Calculated properties

At the PBE level, ordered ZnS0.5Se0.5 (P-4m2) shows an energy difference ΔE with respect to the P3m1 phase of -5.93 meV/atom.

According to LDA, beta-CSi (remark: doubtful: it includes the strain energy of another functional's geometry) has an energy difference ΔE with respect to the P3m1 phase of -0.21 meV/atom.